Simulation summary

With r2SCAN, we obtain for Bi2MgO4 (space group C2/m) a high-frequency dielectric constant ε$_∞$ (r2SCAN) of 4.85.

With r2SCAN, we obtain for chalcopyrite ZnGeSb$_2$ a high-frequency dielectric constant ε$_∞$ (r2SCAN) of 19.20.

Calculations on CdIn4As4Se (space group R3m) with r2SCAN yield a high-frequency dielectric constant ε$_∞$ (r2SCAN) of 12.31.

With r2SCAN, we obtain for MoN2 (space group Fd-3m) a high-frequency dielectric constant ε$_∞$ (r2SCAN) of 14.37.